{"compound": "gallium arsenide GaAs", "system": "substitutional Ir on the Ga site, charge 0, spin 1, about Cs symmetry, nucleus: As with 4 Ga at 2.45 to 2.46 Å, 6.19 Å from the atom with the most spin, mean of 4 alike", "method": "DFT-HSE06", "remark": "the ground state is unsure; the isotropic part lacks core polarization; in a test radical the isotropic part was over 25% off the all-electron value", "principal ⁷⁵As hyperfine value (smallest in size) [MHz]": 27.2, "principal ⁷⁵As hyperfine value (middle in size) [MHz]": 27.8, "principal ⁷⁵As hyperfine value (largest in size) [MHz]": 37.7}